Within r2SCAN meta-GGA, the (11-20) surface of Rh-Al compound RhAl3 (P63/mmc, #194) (t_film = 4.3 Å) is found to have an E_vac − E_F of 4.68 eV.

Within vdW-DF, the (110) surface of Rh-Cu-Al compound RhCu4Al5 (P4/m, #83) (t_film = 9.3 Å) is found to have an E_vac − E_F of 4.08 eV.

Within v2-sregTM, the (100) surface of calcium lanthanum nitride (Ca5LaN4) (C2/m, #12) (t_film = 22.7 Å) is found to have an E_vac − E_F of 3.18 eV.

Within r2SCAN meta-GGA, the (110) surface of Nb-Ni-Al compound NbNi2Al3 (P4/mmm, #123) (t_film = 8.1 Å) is found to have an E_vac − E_F of 4.55 eV.

Within r2SCAN meta-GGA, a (010) slab of scandium nickel arsenide (Sc2NiAs) (around 9 Å in thickness, indices relative to the ordered structure's axes) (remark: doubtful: the cells may be in different spin or electronic states, so their differences needn't come from the stated change) is found to have an E_vac − E_F of 3.89 eV.

The (010) surface of La-In-Ga compound La3In2Ga2 (C2/m, #12) (t_film = 10.4 Å) was studied in HSE06 hybrid DFT, where its E_vac − E_F equals 3.07 eV.

Within DFT-LDA, the (110) surface of Ag2In3Sn2 (C2/m) (8.4 Å film) is found to have an E_vac − E_F of 4.30 eV.

The Sb_Se defect (site 2 of 3) in a sheet of copper niobium selenide (CuNb2Se6) (1 in every 18 substituted) was studied in r2SCAN meta-GGA (remark: doubtful), where its E_vac − E_F equals 5.29 eV.

The (110) surface of Zr-In compound Zr5In3 (Fmmm, #69) (t_film = 12.7 Å) was studied in HSE12, where its E_vac − E_F equals 4.15 eV.

A (100) slab of Hf-In compound Hf2In5 (approximately 10 Å thick) was studied in HSE06 hybrid DFT, where its E_vac − E_F equals 3.81 eV.

The (100) surface of TaCo4Ga3 (I4/mmm) (6.1 Å film) was studied in r²SCAN+rVV10, where its E_vac − E_F equals 4.68 eV.

The Mn_Cr defect in a sheet of CrPS3Te (1 in every 6 substituted) was studied in r2SCAN meta-GGA, where its E_vac − E_F equals 4.99 eV.

Within GGA-PBEsol, the (100) surface of La3IrPt2 (C2/m) (13.7 Å film) is found to have an E_vac − E_F of 3.22 eV.

Within r2SCAN meta-GGA, the (11-20) surface of Mg-Pd-In compound Mg2Pd4In3 (P-3m1, #164) (t_film = 6.8 Å) is found to have an E_vac − E_F of 4.24 eV.

Within r2SCAN meta-GGA, the (11-20) surface of Co-Ni-Cu compound CoNiCu6 (R3m, #160) (t_film = 5.0 Å) is found to have an E_vac − E_F of 4.40 eV.

A (0001) slab of Fe-Ni compound Fe7Ni2 (approximately 7 Å thick, {111} in cubic notation, with ruthenium replacing the outermost iron) was studied in HSE06 hybrid DFT (remark: doubtful), where its E_vac − E_F equals 4.04 eV.

The (100) surface of magnesium nickel phosphide (MgNiP) (P4/nmm, #129) (t_film = 11.3 Å) was studied in GGA-PBEsol, where its E_vac − E_F equals 4.24 eV.

Within HISS, the (10-10) surface of Pt3Cu2 (P-3m1) (9.4 Å film) is found to have an E_vac − E_F of 4.89 eV.

The (110) surface of Hf-Ti-Ta-Pd compound HfTiTaPd (P4mm, #99) (t_film = 6.8 Å) was studied in HISS, where its E_vac − E_F equals 4.18 eV.

A (100) film of AgCu7 (about 7 Å thick, with Ni for the outermost Ag) was studied in GGA-PBEsol, where its E_vac − E_F equals 4.64 eV.

Within HSE06 hybrid DFT, the (101) surface of aluminum silicide (Al8Si) (I4/mmm, #139) (t_film = 3.6 Å) is found to have an E_vac − E_F of 4.51 eV.

The (11-20) surface of Sc3HfC2S2 (P3m1, #156) (t_film = 8.5 Å) was studied in GGA-PBEsol, where its E_vac − E_F equals 3.41 eV.

Within r2SCAN meta-GGA, the (100) surface of MoCr4 (I4/m) (9.7 Å film) is found to have an E_vac − E_F of 4.36 eV.

A (110) slab of Ti-Pt compound TiPt (approximately 8 Å thick, with Ni on the outermost Pt sites) was studied in HISS, where its E_vac − E_F equals 3.99 eV.